Simulation summary

A V_Li (q = 0) center (site 3 of 3) in Li7NbO6 [R3] (28-atom cell) was studied in DFT-PBEsol, where its calculated widest gap near the Fermi level equals 3.820 eV and its calculated gap between filled and empty levels equals 0.000 eV. Within HSE06+D3(BJ), ZrTeS4 [Pmn21] is found to have a calculated widest gap near the Fermi level of 1.701 eV and a calculated gap between filled and empty levels of 1.701 eV.